Computed values

We ran r2SCAN+rVV10 on a single Ru adatom on Cu(111) with a quarter monolayer of I (remark: this method missed its lab check on metal adatoms; functionals disagree on its spin; the added element's arrangement is assumed; one such structure, met by chance) and found that its adsorption energy vs. the gas-phase atom in the incorporated or restructured geometry is -4.425 eV.